First-principles data

formula & system & method & remark & energy of formation from H2O(g) and H2(g) [eV] & change in adsorbate binding energy from the clean surface (positive = weakened, negative = strengthened) [eV] \\
\hline
O atom adsorbed on Rh(111) at a F precoverage of 11.9 nm⁻² & supercell area of 1.01 nm² & r2SCAN+rVV10//rev-vdW-DF2 & the same calculation in rev-vdW-DF2 missed its lab check on clean surfaces; the slab's lower magnetic state isn't used & 1.22 & 1.05 \\